First-principles data

compound & symmetry & system & method & remark & result \\
\hline
Mg4Pd3 & R-3 & - & r²SCAN & doubtful & density of states within about 0.4 eV of the Fermi level 0.369 states/eV per atom \\
Hf7C3 & R-3m & - & mTASK & - & density of states within about 0.4 eV of the Fermi level 0.448 states/eV per atom \\
V2TaNbO8 & Immm & neutral vacancy on the vanadium sublattice (v_V), simulation box of 36 atoms & v2-sregTM & - & density of states within about 0.4 eV of the Fermi level 0.270 states/eV per atom; spin polarisation near the Fermi level 95.43 %; net spin moment of the cell 6.999 μB; largest spin moment on one atom 1.563 μB \\
Mo2VSe6 & Cm & - & LDA & - & density of states within about 0.4 eV of the Fermi level 0.424 states/eV per atom; largest spin moment on one atom 0.001 μB \\
Sc3In2Se6 & C2/m & - & HSE & - & density of states within about 0.4 eV of the Fermi level 0.228 states/eV per atom \\
CdSnTe2 & P4/mmm & - & HSE & - & density of states within about 0.4 eV of the Fermi level 0.177 states/eV per atom \\
Ag4Zn2Al & Cmmm & neutral Zn-on-Al antisite (Zn_Al), simulation box of 28 atoms & HISS & doubtful & density of states within about 0.4 eV of the Fermi level 0.223 states/eV per atom \\
NiCu6Zn & P4/mmm & neutral Ni-on-Zn antisite (Ni_Zn), simulation box of 32 atoms & BEEF-vdW & - & density of states within about 0.4 eV of the Fermi level 0.357 states/eV per atom \\
Sc3UCo6Ge2 & P3m1 & - & GGA-PBEsol & - & density of states within about 0.4 eV of the Fermi level 1.115 states/eV per atom \\
V12Mo2SiGe & Fm-3 & - & LAK & - & density of states within about 0.4 eV of the Fermi level 0.839 states/eV per atom \\
Pt8Au & Immm & - & BEEF-vdW & - & density of states within about 0.4 eV of the Fermi level 1.455 states/eV per atom \\
Hf2TiTe6 & P-3m1 & Se substituting for Te (site 1 of 3), 1 in 24 & r²SCAN & - & density of states within about 0.4 eV of the Fermi level 0.300 states/eV per atom \\
Hf2RhAl3 & R-3m & - & HSE & - & density of states within about 0.4 eV of the Fermi level 0.524 states/eV per atom; shear modulus (Hill average) 98.03 GPa; Young's modulus (Hill average) 241.7 GPa; elastic constant C11 267.2 GPa; elastic constant C12 79.51 GPa; elastic constant C13 90.92 GPa \\
MgPtCu4 & F-43m & neutral Cu-on-Mg antisite (Cu_Mg), simulation box of 24 atoms & BEEF-vdW & - & density of states within about 0.4 eV of the Fermi level 0.363 states/eV per atom \\
Cs2IrFCl5 & I4mm & - & GGA-PBEsol & - & density of states within about 0.4 eV of the Fermi level 0.612 states/eV per atom; spin polarisation near the Fermi level -39.82 %; largest spin moment on one atom 0.486 μB \\
Mg3WPt12 & P4/mmm & - & MS-PBEl & - & density of states within about 0.4 eV of the Fermi level 0.663 states/eV per atom \\
Ta3WIr4 & Pmmm & Au substitutional on Ir (Au_Ir) (next to 4 Ir, 6 Ta and 2 W), sublattice concentration 1/16 & HSE & - & density of states within about 0.4 eV of the Fermi level 0.458 states/eV per atom \\
Hf3Ta2S2Se8 & Cm & - & rVV10 & - & density of states within about 0.4 eV of the Fermi level 0.325 states/eV per atom \\
Zr3Ta2C5 & C2/m & W substitutional on Ta (W_Ta), sublattice concentration 1/6 & r²SCAN+D3(BJ)-ATM+SOC & - & density of states within about 0.4 eV of the Fermi level 0.265 states/eV per atom \\
Ta11Ru & C2/m & neutral Ta vacancy (site 4 of 5), 24-atom cell & r²SCAN & - & density of states within about 0.4 eV of the Fermi level 1.045 states/eV per atom \\
Cu2ZnAlSe4 & I-42m & Sn substitutional on Al (Sn_Al), sublattice concentration 1/4 & HISS & - & density of states within about 0.4 eV of the Fermi level 0.360 states/eV per atom \\
RuCo3Si8 & Fmmm & neutral Ru-on-Si antisite, 24-atom cell & BEEF-vdW & - & density of states within about 0.4 eV of the Fermi level 0.429 states/eV per atom \\
Sr5Pb3F & Fmmm & P substitutional on F (P_F), sublattice concentration 1/4 & r²SCAN & doubtful: a label or description may not fit the structure that was computed & density of states within about 0.4 eV of the Fermi level 0.516 states/eV per atom \\
In5As3Sb2 & C2/m & neutral Sb vacancy, 30-atom cell & r²SCAN & - & density of states within about 0.4 eV of the Fermi level 0.405 states/eV per atom \\
YScPd & P31m & neutral vacancy on the Pd sublattice (V_Pd) (9-fold site), simulation box of 27 atoms & OFR2 & - & density of states within about 0.4 eV of the Fermi level 1.146 states/eV per atom \\
Ag2CuAl2 & R3m & neutral Ag-on-Cu antisite (Ag_Cu), simulation box of 35 atoms & GGA-PBEsol & - & density of states within about 0.4 eV of the Fermi level 0.291 states/eV per atom \\
TaNb2Ge2 & P4/mbm & - & GGA-PBEsol & - & density of states within about 0.4 eV of the Fermi level 0.549 states/eV per atom \\
Hf2ZrTaS8 & P2/m & - & OFR2 & - & density of states within about 0.4 eV of the Fermi level 0.287 states/eV per atom \\
BaCo2N2 & I4/mcm & C substitutional on N (C_N), sublattice concentration 1/12 & HSE & - & density of states within about 0.4 eV of the Fermi level 0.219 states/eV per atom \\
Ca2Rh3AlSi4 & P-4m2 & neutral vacancy on the Si sublattice (V_Si) (site 1 of 3), simulation box of 30 atoms & GGA-PBEsol & - & density of states within about 0.4 eV of the Fermi level 0.494 states/eV per atom \\
SrPd2Ga3 & P6/mmm & Zr substituting for Sr, 25% Zr & GAM & - & density of states within about 0.4 eV of the Fermi level 0.463 states/eV per atom \\
Sc3Cu2Al & P4/mmm & neutral Al-on-Cu antisite (Al_Cu), simulation box of 24 atoms & r²SCAN-L & - & density of states within about 0.4 eV of the Fermi level 0.699 states/eV per atom \\